Computed values

With PET-OMat-S (machine-learned potential), we obtain for La$_2$Ni$_2$SnSiP$_2$ (space group P4mm) a compression modulus of 79 GPa. With r²SCAN, we obtain for AlB$_6$As$_7$ (space group R3) a compression modulus of 126 GPa. Calculations on GaAl3P3Sb (space group R3m) with HISS+SOC yield a compression modulus of 84 GPa. In the lab, Gd2O3 (cubic C-type, Ia-3) shows a bulk modulus of 134 GPa (pressure derivative fixed at 4). Calculations on Gd$_2$O$_3$ (space group P6$_3$/mmc) with MACE-MPA-0+D3(BJ) (machine-learned potential) yield a compression modulus of 123 GPa. Calculations on Co$_2$ZrSi$_2$ (space group I4/mmm) with PET-OMat-S (machine-learned potential) yield a compression modulus of 174 GPa. With r²SCAN, we obtain for Cu$_5$PtNi$_2$ (space group I4/mmm) a compression modulus of 192 GPa. Calculations on W2RuCo (space group P4/mmm) with PBEsol yield a compression modulus of 318 GPa. With r²SCAN, we obtain for SnGe (space group F-43m) a compression modulus of 55 GPa. With PET-OMAD-S (machine-learned potential), we obtain for Al$_2$Ga$_3$P$_4$As (space group R3m) a compression modulus of 77 GPa. Calculations on NaScTe$_2$ (space group P6$_3$/mmc) with SevenNet-0 (machine-learned potential) yield a compression modulus of 31 GPa. With PBEsol, we obtain for pseudocubic Si$_3$P$_4$ (space group P$\bar{4}$3m) a compression modulus of 74 GPa. Calculations on CsBaP (space group P4/nmm) with r²SCAN yield a compression modulus of 16 GPa. With PET-OMat-S (machine-learned potential), we obtain for Cu$_3$HgZn (space group C2/c) a compression modulus of 107 GPa. Calculations on W$_2$Ag (space group Fmmm) with EAM (force field) yield a compression modulus of 203 GPa. With SevenNet-0 (machine-learned potential), we obtain for Zr$_4$AgIn$_3$ (space group P4/mmm) a compression modulus of 103 GPa. Calculations on Ti$_3$B$_2$O (space group C2/m) with MACE-MPA-0 (machine-learned potential) yield a compression modulus of 221 GPa. With EAM (force field), we obtain for Pt$_2$PdNi$_3$ (space group P2/m) a compression modulus of 204 GPa. Calculations on MgY$_2$Ag (space group P4mm) with PET-OMat-S (machine-learned potential) yield a compression modulus of 45 GPa. With MACE-MPA-0+D3(BJ) (machine-learned potential), we obtain for Sn$_2$WMoS$_8$ (space group P3m1) a compression modulus of 57 GPa. Calculations on Y$_2$Ru$_3$RhB$_4$C$_2$ (space group C222) with MACE-MPA-0 (machine-learned potential) yield a compression modulus of 196 GPa. With PBEsol, we obtain for Ba$_2$RuZnO$_6$ (space group I4/mmm) (in the unit cell of Sr$_2$RuZnO$_6$) a compression modulus of 191 GPa. With PBEsol, we obtain for MgRuCo$_2$C (space group P4/mmm) a compression modulus of 183 GPa. With PBEsol, we obtain for B$_6$Bi (space group R$\bar{3}$m) a compression modulus of 153 GPa. With PET-OMat-S (machine-learned potential), we obtain for Mn$_6$FeAlO$_2$ (space group Fm$\bar{3}$m) a compression modulus of 74 GPa. Calculations on DyLuNi$_2$Ga$_4$ (space group Amm2) with MACE-MPA-0 (machine-learned potential) (remark: not the ground state) yield a compression modulus of 92 GPa. Calculations on RuPd3 (space group Pm-3m) with PBEsol yield a compression modulus of 238 GPa. Calculations on CaLa$_2$Zn$_6$ (space group P6/mmm) with PET-OMat-S (machine-learned potential) yield a compression modulus of 45 GPa. With PET-MAD-S 1.6+D3(BJ) (machine-learned potential), we obtain for C$_5$H$_5$I$_3$GaN (space group P2$_1$/c) (in the unit cell of C$_5$H$_5$Br$_3$GaN) a compression modulus of 21 GPa. Calculations on TiTaCo$_4$Ir$_2$ (space group Pmm2) with PBEsol yield a compression modulus of 274 GPa. With rVV10, we obtain for C$_{22}$H$_{15}$Br$_2$O$_6$P (space group P1) a compression modulus of 14 GPa. Calculations on Hf$_3$RuC$_2$N$_2$ (space group R$\bar{3}$m) with PET-OMat-S (machine-learned potential) yield a compression modulus of 247 GPa. With r²SCAN, we obtain for KYbBr$_3$ (space group Pm$\bar{3}$m) a compression modulus of 25 GPa.